Calculated properties

Ti6CuGa2 (#189), V_{Ti}^0 center (13-fold site), 27-site supercell; HSE12s; density of states within about 0.4 eV of the Fermi level: 0.729 states/eV per atom
BaSrVO4 (#63); DFT (PBEsol); magnetic moment: 0.11 μB/atom
LiMgInO3 (#44), (010) surface, 10.7 Å thick layer; HSE06 hybrid DFT; mean distance to the nearest neighbour: 2.115 Å; distance between the film's outermost nuclei: 8.774 Å; shortest distance between two atoms: 2.055 Å
MgCd3S4 (#156); r2SCAN meta-GGA; lattice constant a: 4.130 Å; lattice constant c: 13.40 Å
Ba3Sc2Bi4 (#12), (010) surface, 7.4 Å thick layer; DFT (PBEsol); surface energy: 0.71 J/m2
CdHgAsBr (#51), two-dimensional crystal, 1L; HSE06+D3; mean distance to the nearest neighbour: 2.590 Å; height between the outermost atoms: 9.593 Å; lattice constant a: 4.660 Å; lattice constant b: 10.96 Å
PbSnS2, (10-10) film, about 8 Å thick ({211} on the underlying cubic axes), with Sr for the outermost Pb; N12-SX; ionization potential: 3.51 eV
Ti4NbCN4 (#160), V_{N}^0 center (site 1 of 4), 40-site supercell; DFT (PBEsol); density of states within about 0.4 eV of the Fermi level: 0.376 states/eV per atom
Ta (#229), (311) surface, 3.5 Å thick layer; HSE12s (remark: doubtful: it includes the strain energy of another functional's geometry); surface energy: 2.93 J/m2 [experimental value: Ta (Im-3m): mean surface energy = 2.5 J/m² (at the melting point)]
Hf3TiSe8, V_{Hf}^0 center (site 2 of 2) in a sheet, 36-site supercell; r2SCAN meta-GGA; work function: 6.25 eV
Ti3N (#182), Ti_{i}^0 center, in the nitrogen-rich limit, using a cell of 24 atoms; DFT (PBEsol); formation energy: 4.85 eV
Cd4ZnS4Te (#119), As_{S} center (next to 4 Cd), site fraction 1/12; HSE06 hybrid DFT; computed widest gap near the Fermi level: 1.339 eV; computed gap between filled and empty levels: 0.000 eV
Mn3Ni (#139), Mo_{Mn} center (site 1 of 2), site fraction 1/24; DFT (PBEsol) (remark: doubtful); lattice constant a: 3.524 Å; lattice constant c: 6.896 Å; mean distance from the doped site to its 12 nearest neighbours: 2.528 Å; change in volume per atom: 1.643 %
Mg2GeSiO6 (P21/c), (010) surface, 5.0 Å film; DFT (PBEsol); surface energy: 1.26 J/m2
Pd7ZnSb2As2 (#139); DFT (PBEsol); formation energy: -0.34 eV/atom
monoclinic H2CdO2, Ag_{Cd} center, site fraction 1/6; r2SCAN meta-GGA (remark: doubtful: the result may have an error that comes from the set-up or the analysis); mean distance from the doped site to its 6 nearest neighbours: 2.323 Å
FePd3 (#166), (11-20) surface, 4.1 Å thick layer; DFT (PBEsol); surface energy: 2.03 J/m2
MoNiCu2 (#99), Co_{Ni} center, site fraction 1/8; r2SCAN meta-GGA; substitution energy: 0.33 eV
NbCoNiAl (#216), (110) surface, 4.2 Å thick layer; r2SCAN meta-GGA; work function: 4.50 eV
WNi3 (#139), (100) surface, 5.3 Å thick layer; optB86b-vdW (remark: doubtful: it includes the strain energy of another functional's geometry); surface energy: 3.13 J/m2
InSn3 (#139); HSE06 hybrid DFT (remark: doubtful: it includes the strain energy of another functional's geometry); formation energy: 0.13 eV/atom
FeNiSe4 (#12), two-dimensional crystal, 2 monolayers; HSE06 hybrid DFT; work function: 5.33 eV
Fe2CoPt (I-4m2), (100) surface, 3.6 Å film; r2SCAN meta-GGA; magnetic moment: 2.20 μB/atom
RuCo5Ni (#160), (11-20) surface, 6.3 Å thick layer; r2SCAN meta-GGA; work function: 4.49 eV